Calculated properties

Q: What does SevenNet-l3i5 (machine-learned potential) give for HgMgSe2 (space group P3m1) (P3m1 ordering, 12% unlike pairs)?
A: The heat of formation is -0.7 eV atom⁻¹.